First-principles data

Ag<sub>2</sub>ZnGeTe<sub>4</sub> (space group #82), neutral Te vacancy (V<sub>Te</sub>) | r2SCAN+rVV10 | ΔM<sub>tot</sub> per vacancy: 0.00 μ_B
Fe<sub>5</sub>Co<sub>4</sub>Ge (space group #12), (010) slab | r2SCAN | γ<sub>surf</sub>: 2.4 J/m^2
KNaTe (space group #62) | HSE06 | calculated direct band gap: 2.80 eV | calculated E<sub>g</sub> (with SOC): 2.57 eV | mass density: 3.07 g cm⁻³ | energy above the lowest-energy combination of other phases: -28 meV per atom
fcc Pr (space group Fm-3m), (100) surface | r2SCAN | γ<sub>surf</sub>: 0.8 J/m^2
BiInO<sub>4</sub> (space group #65) | QSGW | calculated band-gap energy: 1.9 eV
NaCd<sub>11</sub>(CN<sub>2</sub>)<sub>12</sub> (space group #12) | B3LYP | net spin moment: 0.0 μ_B/atom
wurtzite zinc sulphide (space group #186), (11-20) slab, atoms: as cut | r2SCAN+rVV10 | ionisation potential from a semi-local functional: 5.56 eV | semi-local DFT electron affinity (EA): 2.78 eV [measured: ZnS (phase not stated): ionisation energy 7.5 eV (photothreshold); ZnS (zincblende, F-43m): electron affinity 3.9 eV]
CrZr<sub>3</sub>(P<sub>2</sub>O<sub>7</sub>)<sub>4</sub> (space group #1) | r2SCAN (remark: the magnetic order is undecided) | maximum local magnetic moment: 1.68 μ_B | magnetization: 0.04 T | energy of the lowest non-ferromagnetic order relative to the ferromagnetic state: 0.0 meV per magnetic atom
orthorhombic nickel(II) arsenate, (131) slab | r2SCAN+U+rVV10 | γ<sub>surf</sub>: 1.4 J/m^2
MgHfBi (space group #139) | r2SCAN | B<sub>0</sub>: 66 GPa
Ag6AuSn (space group Pmm2) | r2SCAN+rVV10 | mass density: 11.32 g cm⁻³ | energy above the lowest-energy combination of other phases: 13 meV per atom | cohesion energy: 3.31 eV/atom | total density of states (TDOS) at E<sub>F</sub>: 0.26 per eV per atom
Cu<sub>2</sub>CdSiSe<sub>4</sub> (space group #31), (230) slab | r2SCAN (remark: perhaps lowered by a distortion) | γ<sub>surf</sub>: 0.3 J/m^2